Calculated properties

r2SCAN gives CaHo8Cu8Pb7 (Fmm2) a ΔHf of -0.33 eV/atom. r2SCAN gives Mn₅Si (#12) an elongation ratio of the Wulff shape of 1.02, an ECS flatness of 1, a mean surface energy of the equilibrium morphology of 1.699 J m⁻², a formation energy at a particle size of 5 nm of 0.042 eV/atom and a Wulff crystal sphericity of 0.92.